Compound & System & Method & Remark & Result \\
\hline
MoO(C2H4)Cl2 adsorbed on Mo(110) & - & RPBE//rev-vdW-DF2 & the same calculation in rev-vdW-DF2 missed its lab check & formation energy referenced to solid Mo and gas-phase CH$_4$, HCl, H$_2$O and H$_2$ -0.92 eV \\
underdense amorphous InGaZnO$_4$ of density 4.75 g/cm³ & Ga atom (bonded to 5 O; to 4 O without the defect; 2.75 Å from the defect) at an O vacancy (charge +2; the missing O was bonded to 1 In and 2 Ga; nearest metals In at 2.0 Å, Ga at 2.7 Å, Ga at 3.0 Å, Ga at 3.2 Å and Ga at 3.7 Å) & r2SCAN & not checked against measurements; a learned potential made the glass; includes a lasting rearrangement of the glass; without the cell's charged background, about 0.2 eV higher per unit of positive charge; with the core hole its sign may differ & initial-state Ga 1s core-level binding energy shift relative to the Ga average in the defect-free film 0.15 eV; defect-induced initial-state shift in the Ga 1s binding energy of the same atom -0.08 eV \\